Simulation summary

According to PBEsol ΔSCF on r2SCAN geometries, the H–Ga complex (Hᵢ–Ga_Sb) in GaSb (gallium(III) antimonide) (charge -1, atom: Sb with 4 Ga at 2.64 to 2.68 Å, 4.0 Å from the defect) (remark: such values missed their lab check, which had only other elements; one k-point can split like atoms by about 0.3 eV) has a Sb 3d core-electron binding energy shift (ΔCEBE) relative to the pristine lattice of -0.26 eV.